{"formula": "beta-Si3N4", "sg": "P63/m", "case": "Nb on Si's site, charge +1, atom: N with 2 Si at 1.75 Å and 1 Nb at 1.92 Å, 1.9 Å from the defect", "xc": "r²SCAN ΔSCF", "remark": "such values missed their lab check", "N 1s core-level shift relative to the same site in the perfect crystal [eV]": 0.60, "N 1s core-level shift with respect to the site-averaged pristine bulk value [eV]": 0.70, "N 1s initial-state CLS vs. the equivalent site in defect-free bulk [eV]": 1.10, "final-state term of the N 1s CLS (referenced to the equivalent site in the defect-free bulk) [eV]": -0.50}
{"formula": "ruthenium", "sg": "Fm3̄m, cubic", "case": "Ru-site Cu at the (111) ISF, ΔE = E(site) − E(bulk site)", "xc": "PBEsol on rescaled r²SCAN geometries (VASP)", "remark": "not checked against measurements", "site energy ΔE in a hexagonal (ABA) stacking environment, 1.1 Å from the central plane of the planar defect [eV]": 0.308, "E_site at d = 3.2 Å from the fault center (cubic layer) [eV]": 0.062, "E_site at d = 5.4 Å from the fault center (cubic layer) [eV]": -0.063}
{"formula": "In-Ga-Zn oxide (amorphous, 3:1:2 metal atomic ratio)", "case": "Zn atom (bonded to 4 O; 2.90 Å from the defect) at an O vacancy holding one H (charge +1; as H on metal; the missing O was bonded to 2 In, 1 Ga and 1 Zn; nearest metals In at 2.0 Å, In at 2.2 Å, Ga at 2.3 Å, Zn at 2.9 Å and Ga at 3.3 Å)", "xc": "DFT-r2SCAN", "remark": "such values missed their lab check; a learned potential made the glass", "electric quadrupole interaction constant C_Q(⁶⁷Zn) [MHz]": -30.8, "asymmetry parameter η of the electric field gradient tensor": 0.83}
{"formula": "polar orthorhombic hafnium oxide", "sg": "Pca2₁, orthorhombic", "case": "Mgᵢ center", "xc": "DD-RSH-CAM", "closest magnesium–oxygen distance, charge state +2 [Å]": 1.87, "closest magnesium–oxygen distance, charge state 0 [Å]": 1.91}
{"formula": "α-quartz SiO2", "sg": "P3221", "case": "Au on Si's site", "xc": "DD-RSH-CAM", "remark": "this charge state isn't settled", "closest gold–oxygen distance, charge state -5 [Å]": 2.16, "Au dopant offset from the lattice site at q = -5 [Å]": 0.81}
{"formula": "H₃PO₄ attack on a GaCl₂(H₂O)-PH₂ cluster representing GaP with Ga–P bond rupture in aqueous medium", "case": "with 3 extra explicit water molecules and 1 M etchant, route where the new group first attaches to the metal", "xc": "ωB97M-V/C-PCM//B3LYP-D4", "remark": "this method missed its lab check; the metal has fewer neighbors than in many solids, so may react far more easily than its film; the metal may hold too few waters; ωB97M-V's barriers on metals are below measured ones", "overall free-energy barrier ΔG‡ (25 °C, largest climb from the reactants or any earlier minimum) [kJ/mol]": 54.1, "log₁₀(k_TST/s⁻¹) per bond (25 °C, [etchant] = 1 M)": 3.3}
{"formula": "the reaction Mo(PhEt)2* + O* → Mo(PhEt)* + cyclo[C(CH2CH3)CHCH(O)CHCHCH]* on Mo(111)", "case": "PhEt: ethylbenzene", "xc": "r²SCAN+rVV10//rev-vdW-DF2", "remark": "this method puts whole depositions too far uphill", "ΔE_r (each adsorbed species calculated separately) [eV]": -2.95}
{"formula": "solid Hf(C8H14NO2)2(OtBu)2 (C8H14NO2 has SMILES CC1(C)COC(C(C)(C)[O-])=N1)", "case": "molecular solid, P21/c, 4 f.u. per primitive cell", "xc": "r²SCAN+rVV10//rev-vdW-DF2", "remark": "the same calculation in rev-vdW-DF2 missed its lab check on differences between like compounds", "electronic energy change on sublimation (no vibrational terms) [kJ/mol]": 143.6, "heat of sublimation at 298 K (approximated as static energy − 2RT) [kJ/mol]": 138.6}
{"formula": "α-alumina", "sg": "R3̄c, rhombohedral", "case": "Oᵢ center, charge -1, spin 1/2, about C2 symmetry, nucleus: Al with 7 O at 1.85 to 2.14 Å, 1.85 Å from the atom with the most spin, mean of 2 alike", "xc": "r²SCAN on HSE06 geometries", "remark": "this charge is never the stable one; the isotropic part lacks core polarization", "isotropic ²⁷Al HFCC [MHz]": -27.8, "²⁷Al anisotropic hyperfine constant b (A∥ = a + 2b) [MHz]": 0.75}
{"formula": "gaseous Pt(CO)2(NCMe)", "case": "name: (acetonitrile)dicarbonylplatinum", "xc": "binary-encounter-Bethe (BEB) theory on Hartree-Fock orbitals with an ωB97M-V threshold", "remark": "not checked against measurements; Hartree-Fock's electronic state may differ from DFT's", "total EI cross section (70 eV) [Å²]": 17.8, "total EI cross section (100 eV) [Å²]": 17.8, "total EI cross section (200 eV) [Å²]": 14.7, "total EI cross section (500 eV) [Å²]": 8.98, "total EI cross section (1000 eV) [Å²]": 5.53}
{"formula": "In-Ga-Zn oxide (amorphous, 5:1:3 metal atomic ratio)", "case": "O atom (bonded to 2 In and 2 Zn; 3.13 Å from the defect) at an O vacancy holding one H (charge -1; as H on metal; the missing O was bonded to 1 Ga and 2 Zn; nearest metals Zn at 2.0 Å, Zn at 2.0 Å, Ga at 2.1 Å, In at 2.6 Å and Ga at 3.3 Å)", "xc": "LAK on r²SCAN geometries", "remark": "such values missed their lab check; a learned potential made the glass; metals trap two of the electrons, and in HSE06 such forms are almost never as stable as charge +1; the sign means little, as η is near 1", "C_Q(¹⁷O) [MHz]": -3.49}
{"formula": "F-terminated β-Ga₂O₃(010) (11.6 F/nm²)", "case": "ligand transfer F* + Al(CH3)3 → CH3* + AlF(CH3)2, which hands CH3 to a top Ga atom (originally bonded to 3 F and 2 O), surface area of 1.37 nm² per cell", "xc": "r²SCAN+rVV10", "remark": "a ligand has nearly transferred in the adsorbed state; the saddle may be that of another motion; the surface is metastable, as it has a lower form", "zero-point energy contribution to the activation energy from the adsorbed state [eV]": 0.04}
{"formula": "borophosphosilicate glass (BPSG) with 3 B and 2 P atoms per 14 Si atoms (Si₂₈B₆P₄O₇₅ cell)", "case": "one triplet O2 molecule", "xc": "PBE0-D3(BJ) on r²SCAN+rVV10 geometries", "remark": "not checked against measurements; the glass is a bond-switching model; the search can miss sites where the gas takes an electron or reacts", "solution energy E_sol at the lowest-energy site (gas-phase reference, negative = bound, median over 5 simulation cells) [eV]": -0.17}
{"formula": "monoclinic arsenic telluride", "case": "Cᵢ center", "xc": "DD-RSH-CAM", "remark": "a lower state may be missing; spin-orbit coupling matters here, and is left out; this method missed its lab check", "(+/0) level relative to the valence band maximum [eV]": 0.44, "(+/0) level's depth below the conduction band minimum [eV]": 0.16}
{"formula": "amorphous InGaO_x (In/Ga = 1/5)", "case": "Ga atom (neighbours O at 1.82, 1.88, 1.90, 1.91 and 2.34 Å; nearest metal Ga at 2.77 Å; 4.6 Å from the defect) at an O vacancy (charge +1; the missing O was bonded to 3 Ga; nearest metals Ga at 1.8 Å, Ga at 1.8 Å, Ga at 2.1 Å, Ga at 3.6 Å and Ga at 3.7 Å)", "xc": "HSE06 on r²SCAN geometries", "remark": "not checked against measurements; a learned potential made the glass; this method's Ga and In couplings were 30 to 70% too small in two measured radicals; the isotropic part lacks core polarization; this form is never the stable one in HSE06", "⁶⁹Ga isotropic HFC constant [MHz]": 102, "gallium-69 principal hyperfine value of least magnitude [MHz]": 99.0, "principal ⁶⁹Ga hyperfine coupling constant of intermediate magnitude [MHz]": 100, "principal ⁶⁹Ga HFCC (largest in magnitude) [MHz]": 107}
{"formula": "zinc-blende SiGe", "sg": "F-43m", "case": "interstitial F next to interstitial O, an ordered alloy, charge +1, atom: F with 1 Si at 1.67 Å and 1 Ge at 2.11 Å, part of the defect", "xc": "r²SCAN ΔSCF", "remark": "such values missed their lab check, which had only other elements; one k-point can split like atoms by about 0.3 eV", "F 1s core-level binding energy shift relative to interstitial F in charge state -1 [eV]": 3.19, "F 1s initial-state CLS vs. F_i (q = -1) [eV]": 2.70, "F 1s XPS shift due to final-state effects (referenced to interstitial fluorine in the -1 charge state) [eV]": 0.49}
{"formula": "gaseous AlCl3(SMe2)⁻", "case": "doublet, in loosely held pieces, anion of: trichloro(dimethyl sulfide)aluminium", "xc": "ωB97X-D3(BJ)", "minimum interatomic separation between Al and Cl [Å]": 2.152, "aluminum–sulfur distance [Å]": 2.223}
{"formula": "Mo at the fcc Cu Σ9 (221)[11̄0] symmetric tilt GB", "case": "solute coverage of one atom per 0.77 nm²", "xc": "DFT-r2SCAN", "remark": "not checked against measurements", "FS segregation energy with the solute in its most stable site on either fracture surface, substitutional site in bulk Cu as zero (negative = bound) [eV]": -0.20}
{"formula": "reaction Ta((CH3)3CN)(NH)* → Ta((CH3)3CN)N* + H* on N-terminated ε-TaN(10-11)", "xc": "rev-vdW-DF2", "d(N–H) at the transition state for the bond being cleaved [Å]": 1.46, "magnitude of the imaginary vibrational wavenumber at the saddle point, slab kept rigid [cm^-1]": 1347, "net QTAIM charge on the adsorbate in the transition state [e]": -0.61, "ZPE correction to E_a,fwd [eV]": -0.17}
{"formula": "bond-breaking step that turns adsorbed SiCl₂F₂ into adsorbed SiClF₂ plus chlorine adatom on Co/Si-terminated CoSi(100)", "xc": "optB88-vdW//rev-vdW-DF2", "remark": "the same calculation in rev-vdW-DF2 missed its lab check; an adsorbed state has a lower form, perhaps behind a barrier; DFT didn't follow the whole path", "activation barrier relative to the adsorbed reactant [eV]": 0.35}
{"formula": "missing oxygen atom in amorphous Ga-Zn oxide with an Ga-to-Zn atomic ratio of 1:5", "case": "N = 150 atoms, sample 2, E_F − E_CBM = 0, with respect to ½O₂", "xc": "HSE06 (relaxed in HSE06)", "remark": "a learned potential made the glass; not checked against measurements", "ΔE_f(min) + ΔE_m(long-range) for charge state +2 [eV]": 4.46}
{"formula": "Pca2₁ HfO₂ with 12.5% Bi on cation sites, compensated by vacancies on 3.12% of O sites", "case": "cell and ions relaxed to zero stress, single Hf₂₈Bi₄O₆₂ SQS cell, single-domain state, 1 along the long axis, 3 along P measured from the fluorite phase", "xc": "r²SCAN+rVV10", "remark": "not checked against measurements", "stiffness matrix element C44 [GPa]": 85, "stiffness matrix element C55 [GPa]": 57, "stiffness matrix element C66 [GPa]": 105}
{"formula": "oxygen vacancy near the a-HfO₂/a-In₃GaZn₂O₈ interface", "case": "3.9 Å into a-In₃GaZn₂O₈ from interface 2, 4 In neighbors, E_F = E_VBM(a-In₃GaZn₂O₈), O₂ molecule reference", "xc": "DFT-HSE06", "remark": "one site in one model; not checked against measurements", "defect formation energy in charge state +1 [eV]": 2.43, "defect formation energy in charge state 0 [eV]": 3.66}
{"formula": "Mo(NtBu)2(NMe2)2 adsorbed on W(110), with half a layer of O in threefold hollows (2×1)", "case": "coverage 0.59 per nm², intact", "xc": "rev-vdW-DF2", "remark": "not checked against measurements", "E_ad (negative values indicate attraction to the surface) [eV]": -1.81}
{"formula": "gas-phase reaction Al(CH3CH(CH2)CH3)2(CH3O) → Al(CH3CH(CH2)CH3)(CH3O) + CH3CH(CH2)CH3", "xc": "optB88-vdW//PBE0-D3(BJ)", "remark": "not checked against measurements", "molar enthalpy of reaction at 298 K [kJ/mol]": 304.2}
{"formula": "MoCl₅⁺ + SH + 2e⁻ channel in electron ionization of gas-phase MoCl₅(SH)", "xc": "B2GP-PLYP-D3(BJ)//ωB97X-D3(BJ)", "remark": "not checked against measurements", "reaction threshold energy from thermochemistry at 0 K [eV]": 10.04}
{"formula": "slab model of the antipolar orthorhombic Pbca ZrO₂ (010) surface (free-standing, 5 cation layers)", "case": "indexed with a = 10.1 Å, b = 5.3 Å, c = 5.1 Å, no adsorbates", "xc": "one-shot HSE06 on r²SCAN+rVV10 orbitals and geometries", "remark": "this method missed its lab check; the k-mesh can miss a band edge", "average bulk-referenced IP of the two surfaces [eV]": 9.68}
{"formula": "4H-SiC", "sg": "P63mc", "case": "Ti on Si's site next to a vacancy of Si, 4H polytype, charge -2, spin 1, on the hexagonal site of Si and the quasi-cubic site of Si, about Cs symmetry", "xc": "PBEsol on HSE06 geometries", "N↑ − N↓ summed over all C atoms [electrons]": 1.85, "N↑ − N↓ summed over all Si atoms [electrons]": 0.15, "N↑ − N↓ summed over all Ti atoms [electrons]": 0.00}
{"formula": "dimerized silicon (100)-(2×1) whose dimers each carry one hydrogen atom and one NH₂ group, the latter always on the same side of the row", "case": "reaction N-H* + AlMe3 → N-AlMe2* + CH4 (first ligand exchange), in-plane supercell area of 1.18 nm²", "xc": "HSE06-D3(BJ)//r²SCAN+rVV10", "remark": "its k-points omit Γ, so the gap may be too wide", "calculated thin-slab band gap including surface states before the reaction [eV]": 1.96, "vacuum-aligned highest occupied eigenvalue of the initial slab [eV]": -4.82, "vacuum-aligned lowest empty level of the slab before the surface reaction [eV]": -2.85, "calculated transition-state bandgap of the thin slab with surface states included [eV]": 1.99, "calculated band gap of the thin slab after the reaction step (surface states included, any gas-phase product removed) [eV]": 1.96, "highest occupied orbital energy E_HOMO of the reacted slab (vacuum level at zero, any gaseous product desorbed) [eV]": -4.56}
{"formula": "gaseous CHF2CHF", "case": "name: 1,2,2-trifluoroethyl radical", "xc": "ωB97M-V without VV10//ωB97X-D3(BJ)", "remark": "not checked against measurements", "mean static electronic polarisability [Å³]": 4.40}
{"formula": "the reaction Ir(CH2CHCH2)(CH2CHCH)* → Ir(CH2CHCH2)* + CH2CHCH* on Ir(211)", "xc": "rev-vdW-DF2", "remark": "this method missed its lab check", "activation barrier relative to the adsorbed reactant [eV]": 0.50}
{"formula": "reactant complex of the gas-phase ligand exchange Pt(CH3)2(cod) + AlH3 → PtH(CH3)(cod) + AlH2(CH3)", "case": "singlet; cod: 1,5-cyclooctadiene", "xc": "r²SCAN-D4//ωB97X-D3(BJ)", "remark": "not checked against measurements", "relative enthalpy ΔH at 298 K (isolated reactants taken as zero) [kJ/mol]": -70.7}